r2SCAN predicts that AgAu3Sn (Cmcm, #63) has a plasma frequency of 5.77 eV, an RMS Fermi velocity of 9.34 ×10⁵ m/s, a ρ·λ of 15.3 ×10⁻¹⁶ Ω m², a smallest principal plasma frequency of 5.08 eV, a maximum plasma frequency of 6.46 eV and a ρ × λ (best axis) of 12.3 ×10⁻¹⁶ Ω m².